DFT results

Compound; Space group; System; Method; Remark; Result
NH adlayer on the Rh(111) surface; -; 1.01 nm² cell; RPBE//rev-vdW-DF2; -; "integral formation energy per adsorbate at 1.0 nm⁻², NH3(g)/H2(g) references 0.26 eV; integral formation energy per adsorbate at 4.0 nm⁻², NH3(g)/H2(g) references 0.38 eV; integral formation energy per adsorbate at 6.0 nm⁻², NH3(g)/H2(g) references 0.47 eV; integral formation energy per adsorbate at 7.9 nm⁻², NH3(g)/H2(g) references 0.60 eV; integral formation energy per adsorbate at 9.9 nm⁻², NH3(g)/H2(g) references 0.83 eV; integral formation energy per adsorbate at 13.9 nm⁻², NH3(g)/H2(g) references 1.31 eV"
isolated Xe⁰–Pt⁰ atom pair; -; lowest electronic state found, head-on collision, by centre-of-mass energy; scalar-relativistic LDA; "not checked against measurements; lacks spin-orbit coupling, which matters here"; "r_min(E = 1 eV) 1.991 angstrom; r_min(E = 3 eV) 1.899 angstrom; r_min(E = 10 eV) 1.732 angstrom; r_min(E = 30 eV) 1.526 angstrom; r_min(E = 100 eV) 1.267 angstrom"
amorphous In-Ga-Zn oxide (In:Ga:Zn = 1:3:6); -; "H atom (of a hydroxyl; nearest O at 0.964 and 2.43 Å; its O has Zn at 1.98 Å (which has 5 O), Ga at 2.02 Å (5 O)) at interstitial H (charge -1; as a hydroxyl; nearest metals Zn at 2.5 Å, Ga at 2.5 Å, In at 2.6 Å, Zn at 2.6 Å and Zn at 2.9 Å)"; HSE06 on r2SCAN geometries; "such values missed their lab check, which had only other elements; a learned potential made the glass; metals trap two of the electrons, and in HSE06 such forms are almost never as stable as charge +1; includes a lasting rearrangement of the glass"; "quadrupolar coupling C_Q(²H) 0.304 MHz; EFG tensor asymmetry 0.07"
low-density amorphous InGaZnO4 (5.24 g/cm³); -; "O atom (bonded to 1 In, 1 Ga and 1 Zn; 3.36 Å from the defect) at an O vacancy (charge +2; the missing O was bonded to 2 Ga and 2 Zn; nearest metals Zn at 1.8 Å, Zn at 2.5 Å, Ga at 2.5 Å, Ga at 2.6 Å and Zn at 3.5 Å)"; DFT-r2SCAN; "such values missed their lab check; a learned potential made the glass; includes a lasting rearrangement of the glass"; "¹⁷O quadrupole coupling C_Q (eQV_zz/h) 5.43 MHz; EFG tensor asymmetry 0.21"
hafnium nitride HfN; Fm-3m, no. 225; F_i, most stable site, F next to 4 Hf and 4 N, F taken from HF with release of H2; r2SCAN+rVV10 on rescaled r2SCAN geometries; not checked against measurements; "heat of solution without zero-point correction 2.81 eV; ΔE_sol (with r2SCAN ZPE correction) 2.80 eV"
gaseous AlCpCl2; -; name: dichloro(cyclopentadienyl)aluminium; PBE0-D3(BJ)//ωB97X-D3(BJ); not checked against measurements; "first vertical ionization energy 9.23 eV; IE_ad 8.83 eV; adiabatic electron affinity (rearranged anion) 0.78 eV; VDE of the anion after isomerisation 2.61 eV"
aqueous cleavage of the Si-N bond of Si(NHSiH3)2F-NHSiH3 (a cluster model of silicon nitride) by HO2⁻ (keeping its O-O bond); -; 3 further explicit waters, etchant at 1 mol/L, associative path; r2SCAN-D4/SMD//B3LYP-D4; "this method missed its lab check; ωB97M-V's Si-N barriers are far below those from measured etch rates"; "Δ‡G at 25 °C (greatest increase from the reactants or any preceding local minimum) 37.4 kJ mol⁻¹; log10 k (Eyring, per bond, k in s⁻¹, 25 °C, 1 M etchant) 6.2"
β-Si3N4; -; N_Si, charge -1, atom: N with 2 N at 1.34 to 1.37 Å, part of the defect; HSE06 ΔSCF on r2SCAN geometries; such values missed their lab check; ΔEB(N 1s) relative to the perfect-crystal N site average 3.02 eV
calcium gold silicide CaAu2Si2; I4/mmm, no. 139; r2SCAN structure; r2SCAN+SOC; -; "ballistic conductance per unit area across the (001) plane 0.522 ×10¹⁵ S/m²; ballistic conductance per unit area across the (100) plane 0.480 ×10¹⁵ S/m²; ballistic conductance per unit area across the (110) plane 0.469 ×10¹⁵ S/m²; ballistic conductance per unit area across the (101) plane 0.487 ×10¹⁵ S/m²; ballistic conductance per unit area across the (111) plane 0.471 ×10¹⁵ S/m²"
In-Ga-Zn oxide (amorphous, 4:2:3 metal atomic ratio); -; "O atom (neighbours Ga at 1.81 Å (which has 3 O), Zn at 1.98 Å (4 O), In at 2.11 Å (5 O); 3.19 Å from the defect) at an O vacancy (charge +1; the missing O was bonded to 1 In, 1 Ga and 1 Zn; nearest metals Ga at 1.9 Å, Zn at 2.4 Å, In at 2.5 Å, Zn at 2.9 Å and In at 3.5 Å)"; HSE06 on r2SCAN geometries; "a learned potential made the glass; it may ionize in a larger cell; this form is never the stable one in HSE06"; "s-orbital spin population in the atom's PAW sphere 0.008 electrons; np↑ − np↓ within the atomic PAW sphere 0.048 electrons"
Li adatom on a free-standing 1T-HfSe2 monolayer with a nearest-neighbour Se divacancy across the layer, one vacancy in the top and one in the bottom face; -; -; rev-vdW-DF2 on r2SCAN+rVV10 geometries; "the same calculation in r2SCAN+rVV10 missed its lab check; the empty opening is metastable"; "binding energy at the most stable site, relative to the free atom (positive = bound) 2.32 eV; energy at the penetration transition state, referenced to the free atom -1.36 eV; energy of the most strongly bound site measured from the adatom state on the pristine sheet 0.35 eV; ETS for penetration vs. adatom on the pristine sheet 1.31 eV"
HfO2 on Si(001); -; "Si atom (bonded to 3 Si at 2.32 to 2.35 Å and 1 Sb at 2.60 Å; bonded to the added Sb; 1.9 Å into the Si from the interface) at a Si dangling bond (backed by three Si) with Sb in place of the Si (charge 0; 0.3 Å into the Si from the interface) in a stack"; PBEsol ΔSCF on HSE06 geometries; "atoms' shifts narrowly missed their lab check; one small model of the interface; the frozen core made Si's shifts 12% too large in test molecules"; "Si 2p core-level shift relative to the same atom in the defect-free structure 0.22 eV; Si 2p chemical shift due to initial-state effects, relative to the same atom in the defect-free system 0.29 eV; ΔEB^final(Si 2p), screening term only, vs. the same atom without the defect -0.07 eV"
the gas-phase dissociative ionization e⁻ + BMe(NH2)2 → B(NH2)2 + CH3⁺ + 2 e⁻; -; -; ωB97M-V//ωB97X-D3(BJ); not checked against measurements; Eth (thermochemical, 0 K) 14.29 eV
anatase polymorph of TiO2 with substitution of 1 Ti by Sc and 1 O by Cl in every 8 formula units; -; lowest arrangement found, stress-free, space group P1, the ideal anatase cell's axes a ≤ b; PBEsol on r2SCAN+rVV10 geometries; "not checked against measurements; functionals give different space groups"; "site-averaged aa component of the Ti Born effective charge tensor 6.10 e; mean Born effective charge Z*bb of Ti 5.86 e; ⟨Z*cc⟩ of Ti 5.60 e; site-averaged aa component of the Sc Born effective charge tensor 4.77 e; mean Born effective charge Z*bb of Sc 3.90 e; ⟨Z*cc⟩ of Sc 4.22 e"
a-InZnO (In:Zn = 1:5); -; "O atom (bonded to 1 In and 3 Zn; 3.43 Å from the defect) at interstitial H (charge -1; as H on metal; nearest metals Zn at 1.6 Å, Zn at 1.7 Å, Zn at 2.7 Å, Zn at 2.8 Å and In at 2.8 Å)"; DFT-r2SCAN; "not checked against measurements; a learned potential made the glass; usually not the lowest form at this charge; without the cell's charged background, about 0.2 eV higher per unit of positive charge; with the core hole its sign may differ"; "O 1s binding energy shift in the initial-state approximation, relative to the O mean in the pristine film 0.51 eV; initial-state chemical shift of the O 1s XPS binding energy from the same atom's defect-free value -0.04 eV"
perovskite-structured SrSnO3; -; (110) film at 0% biaxial strain, space group P-1, pseudocubic axes a ≤ b, single domain at 0 K and fixed strain; DFT-PBEsol; "not checked against measurements; functionals give different space groups"; "lowest principal static dielectric constant 15.8; intermediate principal static dielectric constant 17.6; largest principal static dielectric constant 18.2"
CuAl; C2/m; Mg on Cu's site, the 2a Cu site, cell with β = 125°; DFT-PBEsol; not checked against measurements; "E_f − E_f,min for Mg sites, Cu-rich limit bounded by zero native defect formation energy 1.31 eV; E_f − E_f,min for Mg sites, Al-rich limit bounded by zero native defect formation energy 0.38 eV; defect formation energy relative to the lowest-energy Mg site, with chemical potentials halfway between their extremes 0.84 eV"
interstitial O2 molecule in a-InZnO with In:Zn = 1:1; -; mean over sites beside voids; HISS; "a learned potential made the glass; not checked against measurements, and a related check on crystals missed"; "transition level ε(0/-2) measured down from the CBM 0.91 eV; transition level ε(-1/-2) measured down from the CBM 0.74 eV"
clean NiAl(110) slab; -; intact adsorbed AlH3(NMe3), coverage 1.08 per nm²; r2SCAN on r2SCAN+rVV10 geometries; -; work function Φ of the adsorbate/substrate system 3.01 eV
unsupported (010) nanosheet comprising 5 cationic layers of orthorhombic Pbcn-Hf0.5Zr0.5O2; -; indexed on a 4.9 × 5.7 × 5.2 Å cell, Hf and Zr in alternate planes, bare; r2SCAN+rVV10; not checked against measurements; "effective CN in cation plane 1, counted from the surface of higher vacuum energy 4.7; effective CN in cation plane 2, counted from the surface of higher vacuum energy 5.7; effective CN in cation plane 3, counted from the surface of higher vacuum energy 5.8; effective CN in cation plane 4, counted from the surface of higher vacuum energy 5.7; effective CN in cation plane 5, counted from the surface of higher vacuum energy 4.8"
ZnO (P63mc) with Sb on 2.78% of the Zn sites (1.2×10²¹ cm⁻³); -; periodic array of neutral dopants, at the undoped r2SCAN lattice, site symmetry 3m, no spin-orbit coupling; LAK on r2SCAN geometries; "not checked against measurements; another form is close in energy, and other methods may prefer it"; "VBM energy of the doped crystal relative to the pristine VBM, after alignment at the host cores 0.045 eV; spectral weight retained by the valence band edge 80 %; atom-projected weight of Sb at the valence band edge EV 0.0 %; ΔEC on doping (host-core aligned) 0.435 eV; remaining spectral weight at the bottom of the conduction band 68 %; atom-projected weight of Sb at the conduction band edge EC 11 %"
Cl_O defect in a-In-Ga-O (In/Ga = 1/2); -; at an O site originally bonded to Ga at 1.94 Å, Ga at 1.97 Å, In at 2.19 Å, Fermi level at the conduction band minimum, against ½Cl2 and ½O2; DFT-HSE06; "a learned potential made the glass; not checked against measurements; one site in one model"; charged-state formation energy (q = +1) 1.33 eV
dissociation of gaseous AlO(OH) into AlO and OH; -; -; ωB97M-V//ωB97X-D3(BJ); not checked against measurements; BDE(0 K) 4.77 eV
AlN; P63mc; ordered alloy with B on 1 of 6 Al sites, wurtzite structure, neutral Al5BN6 cell of symmetry P31m, in tension along [0001], other stresses relaxed; DFT-r2SCAN; past the peak, where the crystal may have given way; ΔV/V0 at 9.1% tensile strain 6.3 %